DFT results

VBO4 (I-4), (100) surface by r2SCAN meta-GGA → ionization potential (IP) 8.91 eV
B3AsP2 (Cmc21), (010) facet by r2SCAN meta-GGA → ionization potential (IP) 5.09 eV
Al2AsS (P-3m1), (0001) facet by r2SCAN meta-GGA → ionization potential (IP) 4.80 eV
Ga2SbO5 (Cmcm), (001) facet by r2SCAN+rVV10 → ionization potential (IP) 6.10 eV
MgFe2O4 (Imma), (110) facet by r2SCAN meta-GGA → ionization potential (IP) 4.77 eV
LaYI2Cl4 (C2), (001) surface by r2SCAN meta-GGA → ionization potential (IP) 7.40 eV
Sn2Nb2O7 (C2/m), (010) facet by r2SCAN meta-GGA → ionization potential (IP) 5.42 eV
Ag3As2O6 (P63/mcm), (10-14) facet by r2SCAN meta-GGA → ionization potential (IP) 6.10 eV